Calculated properties

the gas-phase reaction AuMe3(PMe3) → AuMe3 + PMe3 was studied in PBE0-D3(BJ), where its R(Au-P_LG) in the reactant, LG = leaving group equals 2.329 angstrom, its total Mayer-Wiberg bond order to the leaving ligand equals 0.39, its relaxed bond force constant k_relaxed for the bond that dissociates equals 162 N/m, its sum of Bader atomic charges over the leaving ligand in the reactant equals 0.41 e and its electronic bond dissociation energy without fragment relaxation equals 212 kJ/mol.

Within PBE0-D3(BJ), the gas-phase reaction AuMe(PF3) → AuMe + PF3 is found to have a R(Au-P_LG) in the reactant, LG = leaving group of 2.222 angstrom, a total Mayer-Wiberg bond order to the leaving ligand of 0.59, a relaxed bond force constant k_relaxed for the bond that dissociates of 199 N/m, a sum of Bader atomic charges over the leaving ligand in the reactant of 0.20 e and an electronic bond dissociation energy without fragment relaxation of 154 kJ/mol.